Within r2SCAN meta-GGA, iridium-193 Mössbauer spectra of IrRuZnBa₃O₉ (space group P3̄m1) is found to have an isomeric shift of iridium referred to Ir metal of -0.13 mm/s.